Q: What does PET-OMat-S (machine-learned potential) give for In2ZnMg3 [P4/mmm] (remark: doubtful: it relaxed to a cell whose proportions differ from the given one's by over 8%)?
A: The lowest optical phonon frequency at Γ (imaginary shown as negative) is 46.23 cm^-1.

Task: estimate the PBEsol result for Mo2VHf2 [R-3m].
Answer: lowest optical phonon frequency at Γ (imaginary shown as negative) 123.2 cm^-1